## zinc in place of an ruthenium atom in amorphous Ru72B28, avg. over sites
PBEsol on r²SCAN geometries results
remark: not checked against measurements; a learned potential made the glass; other atoms move most in some hops; some hops end in hardly any well; sites were chosen for an easy hop of the host's atom
migration energy for exchange with a neighbouring Ru vacancy: 0.47 eV

## an SnS-type monolayer of PbGeSe2 (Ge and Se above, Pb and Se below), in a form with no polar shift, on its own relaxed lattice
DFT (PBEsol) results
remark: not checked against measurements
relative energy (polar phase set to zero): 67.18 meV per 4-atom cell

## bare Al(111), surface Al atom (bonded to 10 Al, and to Zn of the adsorbate; 2.3 Å below the adsorbate-free surface's top heavy atom) beside the adsorbed product of the step ZnEt* → Zn* + Et* (earlier: ZnEt2 dissociates at its bond to Et), coverage 0.91 per nm²
r²SCAN on r²SCAN+rVV10 geometries results
remark: the product may have lower forms
ground-state partial charge on Al from Bader analysis: 0.18 e
Bader atomic charge q(Al) in the core-hole final state, hole charge counted: -1.56 e

## normal As-As bond with an extra O atom near the Al2O3/In0.5Ga0.5As(001) interface with As termination, top interface Al2O3/In0.5Ga0.5As(001) with As termination, no. 1, 1.2 Å on the In0.5Ga0.5As side
HSE06 hybrid DFT results
remark: one site in one model; not checked against measurements
E_bind of O (isolated-atom reference, positive = stable against loss of the atom), same charge +2 with and without the atom: 5.03 eV
E_bind of O (isolated-atom reference, positive = stable against loss of the atom), same charge +1 with and without the atom: 5.13 eV
E_bind(O) (relative to the isolated atom, εF at the VBM of In0.5Ga0.5As, positive if exothermic): 4.95 eV

## α-Al2O3 (R-3c), Pt on Al's site, net spin 1 μB at charge +2 and 0 μB at charge +1
r2SCAN meta-GGA results
remark: one charge would lose its carrier to a band; from an extrapolated curve; such barriers missed their lab check, and real ones can be far lower
classical hole capture barrier at charge +1 from the configuration coordinate diagram: 0.33 eV
Marcus activation energy for hole capture by the defect in charge state +1: 0.33 eV

## O interstitial at SiO2/4H-SiC interfaces on the two polar faces, 0.6 Å into the amorphous SiO2 from interface 2, the C face, (000-1), of 4H-SiC against SiO2, bonded to 2 Si at charge 0, bonded to 2 Si at charge -2
HSE06 hybrid DFT results
remark: one site in one model; its rebonding leaves an atom further out short of a bond; the defect moves or rebonds away from this site; this method missed its lab check
C-13 Fermi-contact coupling constant of the atom with the highest spin density, charge state -1: 102.5 MHz

## the gas-phase dissociative ionization e⁻ + LaCl3(py) → LaCl2(py)⁺ (rearranged) + Cl + 2 e⁻, py: pyridine
ωB97M-V//ωB97X-D3(BJ) results
remark: not checked against measurements
thermochemical onset at 0 K: 10.44 eV

## silanol-terminated SiO2 (α-cristobalite, (101) face) with 4.9 single ≡Si–OH sites per nm², Ge atom (in C8H24GeO2SbSi2; bonded to 2 O and Sb, and to O of the surface) of the adsorbed product of the step O-Ge(OMe)3* + Sb(SiMe3)3 → O-Ge(OMe)2(Sb(SiMe3)2)* + SiMe3(OMe) (earlier: Ge(OMe)4 binds at O-H and loses OMe as MeOH), adsorbed at a surface density of 0.61 × 10¹⁴ per cm²
r²SCAN on r²SCAN+rVV10 geometries results
remark: the product may have lower forms; less sure, as electrons probably drifted into a level that the hole pulls down
Bader atomic charge q(Ge) in the core-hole final state, hole charge counted: 1.84 e
Bader electrons gained by the adsorbate upon core-hole creation (overestimates the charge transfer): 0.18

## gas-phase ligand-exchange reaction GaH2F + SiH4 → GaH3 + SiH3F
ωB97M-V//ωB97X-D3(BJ) results
remark: not checked against measurements
enthalpy of activation at 298 K (singlet pathway, from separated reactants): 20.2 kJ/mol

## clean Rh(111) surface, Cl atom (in Cl2MoO; bonded to Mo) of reacted MoOCl4 (split into Cl2MoO (on Rh) and 2 × Cl (on Rh)), adsorbed at a surface density of 1.01 × 10¹⁴ per cm²
RPBE ΔSCF on r²SCAN+rVV10 geometries results
remark: its lab check passed, but had no case like this; other products may be lower
BE(Cl 2p3/2) relative to the Fermi edge with single-line experimental calibration: 198.24 eV

## Si (Fd-3m), ordered alloy with Te on 1 of 16 Si sites, neutral Si15Te cell of symmetry R3m, in shear on (111) along [11-2], other stresses relaxed
r2SCAN meta-GGA results
remark: the cell distorts with no load, and only one orientation of that was followed; a metastable form, as the cell has a lower one with no load
relative volume change at 1.4% shear strain: 0.0 %
relative volume change at 3.5% shear strain: 0.0 %
relative volume change at 7% shear strain: -0.1 %
relative volume change at 8.8% shear strain: -0.2 %
relative volume change at 9.6% shear strain: -0.3 %
relative volume change at 10.1% shear strain: -0.3 %

## interstitial H in a non-crystalline In-Ga-Zn mixed oxide (In:Ga:Zn = 10:1:1 by moles of metal), structure 6, 177 atoms per cell
HISS + transition-state theory with r²SCAN prefactors results
remark: a learned potential made the glass; the activation energy is too high, to judge by measurements
lg(D / cm² s⁻¹) at 100 °C for q = +1: -18.7
lg(D / cm² s⁻¹) at 200 °C for q = +1: -14.8
lg(D / cm² s⁻¹) at 300 °C for q = +1: -12.3
lg(D / cm² s⁻¹) at 400 °C for q = +1: -10.6

## amorphous oxide of Ga and Zn in the atomic ratio 2:1, O atom (bonded to 2 Ga and 1 Zn at 1.79 to 2.01 Å), pristine structure from quench run 7
HSE06 on r²SCAN geometries results
remark: such values missed their lab check; a learned potential made the glass
¹⁷O C_Q: -4.63 MHz

## N-covered Pt(111) surface, N coverage of 10.6 atoms/nm²
r²SCAN+rVV10 on rescaled rev-vdW-DF2 geometries results
remark: the same calculation in rev-vdW-DF2 missed its lab check on pure metals; metastable, as a structure with two adatoms bonded lies lower
⟨E_ads⟩ per N, reference NH3(g) − 3/2 H2(g), negative if exothermic: 2.05 eV

## an O vacancy with added H near the interface of amorphous HfO2 on amorphous InGaZnO4, 1.1 Å into the amorphous HfO2 from interface 1
HSE06 hybrid DFT results
remark: one site in one model; the defect moves or rebonds away from this site; a lower state of another sort isn't counted; a lower structure may be missing; the passivant doesn't stay bonded at the defect; includes a wider rearrangement of the stack; not checked against measurements
E_bind (> 0 if bound) relative to interstitial H 5.6 Å into amorphous HfO2, EF at VBM (a-InGaZnO4): 0.18 eV
binding energy of H relative to interstitial H at 5.6 Å into the amorphous HfO2, positive for bound, EF at the a-InGaZnO4 midgap: 0.18 eV
hydrogen binding energy with respect to interstitial H 5.6 Å into amorphous HfO2 (positive = bound), Fermi level at the conduction-band minimum of amorphous InGaZnO4: 0.18 eV

## 4H-SiC, fluorine interstitial defect complexed with vanadium on the silicon site, 4H polytype, charge -1, spin 1/2, on the hexagonal site of Si, about Cs symmetry, nucleus: C with 3 Si at 1.85 to 1.87 Å and 1 V at 1.99 Å, 1.99 Å from the atom with the most spin
HSE06 hybrid DFT results
remark: a mean over unlike nuclei or directions
smallest-magnitude principal value of the ¹³C hyperfine tensor: -14.4 MHz
¹³C hyperfine tensor eigenvalue with the second-largest absolute value: -15.6 MHz
¹³C hyperfine tensor eigenvalue with the largest absolute value: -18.9 MHz
core contribution to A_iso(¹³C): 2.30 MHz

## InP (F-43m), substitutional Ge on the In site at the P core of the Lomer edge dislocation, Burgers vector 1/2⟨110⟩, line along ⟨110⟩, glide plane (001), core structure: 5/7 ring, one defect per 16.7 Å of line
r2SCAN meta-GGA results
remark: this method missed its lab check in Si; includes the potential of a charged line, which depends on the cell; the crystal between the cell's cores is strongly sheared
binding energy to the dislocation in charge state +1 (positive = attractive): 0.60 eV

## polar Pca2₁ phase of HfO2 with 12.5 cat.% Gd and compensating vacancies on 3.12% of O sites, (001) film, 0% biaxial strain, Hf28Gd4O62 SQS cell, homogeneous polarization switching with polar and spacer layers interchanged
HSE06 on r²SCAN+rVV10 geometries results
remark: 4f levels left out
calculated band gap Eg (at the transition state): 5.52 eV

## the reaction SiH3Cl* → SiH2Cl* + H* on Si-terminated NbSi2(10-12) precovered with 13.7 Si per nm², 1.53 nm² cell
r²SCAN+rVV10//rev-vdW-DF2 results
remark: not checked against measurements; the surface itself rearranges; the layer has a lower arrangement that the search missed
reaction energy with each species adsorbed separately: -1.09 eV

## bond-breaking step Al(CH3)3* → Al(CH3)2* + CH3* on η2-CuAl(001) (b < c < a) terminated in Al/Cu
rev-vdW-DF2 results
Al-C bond length in the transition state (breaking bond): 2.78 Å
ν_imag of the transition state (magnitude, slab frozen): 43 cm⁻¹
net Bader charge of the adsorbate at the transition state: -0.35 e
ZPE(TS) − ZPE(reactant state): -0.01 eV

## one adsorbed chromium atom at a step with a triangular microfacet (B type) on the (111) surface of palladium
DFT (PBEsol) results
remark: the same calculation in r2SCAN+rVV10 missed its lab check on metal adatoms; the program warned about an electronic state; one such structure, met by chance
adsorption energy relative to the gas-phase atom after incorporation into or restructuring of the surface: -4.500 eV

## first intermediate in the aqueous cleavage of the Si-O bond of Si(OH)2-O in the ring Si(OH)2O(SiH2O)3 (a cluster model of SiO2) by two HF, 3 further explicit waters, etchant at 1 mol/L, its parts already together, associative path; at this point: adduct
B3LYP-D4/C-PCM results
Si–O distance to the leaving group: 1.779 Å
interatomic distance between Si and F in the new bond: 1.731 Å
∠(new ligand–central atom–leaving group): 177 °

## a-InGaZnO (In:Ga:Zn = 1:4:1), O atom (neighbours Ga at 1.91 Å (which has 5 O), In at 2.06 Å (5 O), In at 2.15 Å (5 O); 3.54 Å from the defect) at an O vacancy (charge 0; the missing O was bonded to 1 In, 2 Ga and 1 Zn; nearest metals Ga at 1.5 Å, Zn at 1.8 Å, In at 2.3 Å, Ga at 2.8 Å and Zn at 3.1 Å), broadened by 1 eV, energy scale aligned to the experimental peak of ZnO
r²SCAN with half a core hole results
remark: not checked against measurements; a learned potential made the glass
O K-edge absorption cross section at the 1st of 3 peaks: 0.74 Mb
O K-edge XAS peak cross-section (peak 2 of 3): 0.76 Mb
O K-edge XANES peak cross-section (peak 3 of 3): 0.92 Mb

## hexagonal La2O3 (P-3m1), Si on La's site next to Y on La's site, charge 0, spin 1/2, about Cs symmetry, nucleus: La with 7 O at 2.39 to 2.88 Å, 3.69 Å from the atom with the most spin, mean of 2 alike
HSE06 hybrid DFT results
remark: this charge is never the stable one; the isotropic part lacks core polarization
isotropic hyperfine constant a_iso of ¹³⁹La: 27.4 MHz
¹³⁹La dipolar hyperfine term A_dip (A∥ = A_iso + 2A_dip): 9.63 MHz

## rutile TiO2 (P4_2/mnm), Co_Ti center, charge -1, spin 2, about D2h symmetry, nucleus: O with 2 Ti at 1.90 Å and 1 Co at 2.01 Å, 2.01 Å from the atom with the most spin, mean of 4 alike
r²SCAN on HSE06 geometries results
remark: the ground state is unsure
¹⁷O quadrupolar coupling constant CQ: -1.66 MHz
integrated spin magnetization in the atom's Voronoi volume: 0.117 electrons

## substitutional Ag (for Cu) at the Al-terminated θ-CuAl2 (001) ‖ TiN (001) coincidence-site interface, 1 solute per 0.72 nm², 1:4 surface unit cell match, twist angle 0°, TiN strain 0.3% and 0.3%
DFT (PBEsol) results
remark: not checked against measurements; an idealized interface, with no sites tried inside the TiN
impurity segregation energy at the most favourable site with respect to a substitutional lattice site in bulk CuAl2 (negative = exothermic): -0.22 eV

## amorphous In-Zn oxide (In:Zn = 1:3), Zn atom (with a share of the trapped electrons; neighbours O at 1.98, 2.01 and 2.08 Å; nearest metal In at 2.68 Å; 1.86 Å from the defect) at an O vacancy holding one H (charge -1; as H on metal; the missing O was bonded to 1 In and 3 Zn; nearest metals Zn at 1.9 Å, Zn at 2.0 Å, Zn at 2.1 Å, In at 2.2 Å and Zn at 3.1 Å)
r2SCAN meta-GGA results
remark: such values missed their lab check; a learned potential made the glass; it may ionize in a larger cell; metals trap two of the electrons, and in HSE06 such forms are almost never as stable as charge +1; the sign means little, as η is near 1
⁶⁷Zn quadrupolar coupling constant C_Q: -16.5 MHz
quadrupolar asymmetry parameter ηQ: 0.99

## rearranged form of fluorinated β-Ga2O3(010), with terminal F and bridging F, recoil ejection of F from the surface, F bonded to 2 Ga atoms of the slab and 0.31 Å lower than the highest atom, initial velocity along the outward normal, 1.37 nm² supercell, T = 0 K
RPBE on r²SCAN geometries results
remark: not checked against measurements
ΔE for removal of neutral F to infinity (all atoms frozen): 5.69 eV

## amorphous In-Ga oxide (In:Ga = 2:1), Ga atom (bonded to 4 O; 2.93 Å from the defect) at an O vacancy holding two H (charge 0; as two H on metals; the missing O was bonded to 4 In; nearest metals In at 2.2 Å, In at 2.2 Å, In at 2.3 Å, In at 2.4 Å and Ga at 3.7 Å)
r2SCAN meta-GGA results
remark: such values missed their lab check; a learned potential made the glass
quadrupole interaction constant C_Q of the ⁷¹Ga nucleus: 21.2 MHz
quadrupolar asymmetry parameter ηQ: 0.19

## wurtzite GaN (P63mc), B on Ga's site next to In on Ga's site, charge +1, C1 symmetry, local vibrational mode: the 7th highest of 9, in a phonon gap
r2SCAN meta-GGA results
mode kinetic energy fraction on the defect B: 0.31
fractional contribution to the kinetic energy of the mode from one nitrogen atom located 1.51 Å from the defect boron: 0.19
fractional contribution to the kinetic energy of the mode from one nitrogen atom located 1.55 Å from the defect boron: 0.18
fractional contribution to the kinetic energy of the mode from one nitrogen atom located 1.52 Å from the defect boron: 0.13
angle between the c axis and the displacement of the defect B atom: 4 °

## gaseous Rh(O2CH)2, name: bis(formato)rhodium
G0W0@ωB97X-D3(BJ)//ωB97X-D3(BJ) results
remark: not checked against measurements
EB of occupied level 19 (numbered from the HOMO, degenerate levels grouped): 30.9 eV
EB of occupied level 20 (numbered from the HOMO, degenerate levels grouped): 34.1 eV

## iodine-doped R3m InGaZnO4 with a dopant concentration of 1.4×10²¹ cm⁻³ (2.78% of the oxygen sites), Ga and Zn in different layers, q = 0 dopant with periodic images, nearest neighbors 1 Ga and 3 Zn, r2SCAN lattice of the undoped host, no SOC
r2SCAN meta-GGA results
remark: the same calculation in HSE06 missed its lab check
calculated energy gap change of the dopant-free host with an equal number of excess electrons in a homogeneous neutralizing background: -0.002 eV
absorption-edge blueshift for the pristine host with as many added electrons and a uniform compensating background: 1.355 eV
optical effective mass m*_opt of the dopant-free host with as many extra electrons and a uniform neutralizing background: 0.465 m0
unscreened plasma energy ħω_p of the undoped host at the same electron density in jellium: 2.01 eV